DFT results

[r2SCAN] Pd3InP in P1, #1: elastic tensor component C11 = 218 GPa, elastic tensor component C12 = 78.9 GPa, elastic tensor component C13 = 92.0 GPa, elastic tensor component C22 = 122 GPa, elastic tensor component C23 = 98.0 GPa, elastic tensor component C33 = 163 GPa
[r2SCAN+U] BaFeBP2O9 in P-1: elastic tensor component C24 = -3.7 GPa, elastic tensor component C25 = -12.1 GPa, elastic tensor component C26 = 5.8 GPa, elastic tensor component C34 = -3.5 GPa, elastic tensor component C35 = 6.2 GPa, elastic tensor component C36 = -0.2 GPa
[r2SCAN] Y3Ni4Sn2Si2 in Immm, #71: elastic tensor component C11 = 198 GPa, elastic tensor component C12 = 75.2 GPa, elastic tensor component C13 = 82.5 GPa, elastic tensor component C22 = 186 GPa, elastic tensor component C23 = 66.7 GPa, elastic tensor component C33 = 183 GPa
[r2SCAN] LiLa2VO6 in P-1, #2: elastic tensor component C11 = 182 GPa, elastic tensor component C12 = 62.4 GPa, elastic tensor component C13 = 66.5 GPa, elastic tensor component C22 = 189 GPa, elastic tensor component C23 = 67.4 GPa, elastic tensor component C33 = 183 GPa
[r2SCAN+U] Na4FeO4 in P-1, #2: elastic tensor component C24 = -7.6 GPa, elastic tensor component C25 = -3.4 GPa, elastic tensor component C26 = 2.8 GPa, elastic tensor component C34 = -1.6 GPa, elastic tensor component C35 = 2.6 GPa, elastic tensor component C36 = -4.9 GPa
[r2SCAN] VCrIr6 in P-6m2, #187: elastic tensor component C11 = 613 GPa, elastic tensor component C12 = 186 GPa, elastic tensor component C13 = 177 GPa, elastic tensor component C33 = 647 GPa, elastic tensor component C44 = 155 GPa
[r2SCAN] Sr3Te4O11 in P-1, #2: elastic tensor component C24 = -6.6 GPa, elastic tensor component C25 = -3.3 GPa, elastic tensor component C26 = -9.1 GPa, elastic tensor component C34 = -1.0 GPa, elastic tensor component C35 = 10.2 GPa, elastic tensor component C36 = 0.9 GPa
[r2SCAN] Cr3GaC in Pm-3m, #221: elastic tensor component C11 = 354 GPa, elastic tensor component C12 = 38.3 GPa, elastic tensor component C44 = 108 GPa
[r2SCAN] Ca2Pd2Ag3 in C2/m, #12: elastic tensor component C11 = 103 GPa, elastic tensor component C12 = 57.5 GPa, elastic tensor component C13 = 56.1 GPa, elastic tensor component C22 = 96.1 GPa, elastic tensor component C23 = 63.0 GPa, elastic tensor component C33 = 94.4 GPa
[r2SCAN+rVV10] Ba4SnSbO in Cmcm, #63: elastic tensor component C11 = 65.5 GPa, elastic tensor component C12 = 22.2 GPa, elastic tensor component C13 = 17.3 GPa, elastic tensor component C22 = 45.6 GPa, elastic tensor component C23 = 23.6 GPa, elastic tensor component C33 = 65.3 GPa
[r2SCAN] Ni8ZnSi2 in Immm, #71: elastic tensor component C44 = 115 GPa, elastic tensor component C55 = 103 GPa, elastic tensor component C66 = 104 GPa
[r2SCAN+rVV10] C13H22N2O in P-1, #2: elastic tensor component C24 = 1.4 GPa, elastic tensor component C25 = 0.7 GPa, elastic tensor component C26 = -1.4 GPa, elastic tensor component C34 = 1.5 GPa, elastic tensor component C35 = -2.9 GPa, elastic tensor component C36 = 0.7 GPa
[r2SCAN] Sc3CrC3 in Cmcm, #63: elastic tensor component C11 = 282 GPa, elastic tensor component C12 = 118 GPa, elastic tensor component C13 = 77.0 GPa, elastic tensor component C22 = 235 GPa, elastic tensor component C23 = 63.6 GPa, elastic tensor component C33 = 320 GPa
[r2SCAN] Ni4Zn5Ga in C2/m: elastic tensor component C46 = 4.2 GPa
[r2SCAN] Zr2Ru3Si4 in C2/c: elastic tensor component C44 = 111 GPa, elastic tensor component C55 = 107 GPa, elastic tensor component C66 = 96.0 GPa, elastic tensor component C15 = 10.9 GPa, elastic tensor component C25 = 5.2 GPa, elastic tensor component C35 = 2.0 GPa
[r2SCAN] double perovskite Ca3TeO6: elastic tensor component C44 = 72.5 GPa, elastic tensor component C55 = 60.6 GPa, elastic tensor component C66 = 74.8 GPa, elastic tensor component C15 = -1.9 GPa, elastic tensor component C25 = -15.7 GPa, elastic tensor component C35 = 19.1 GPa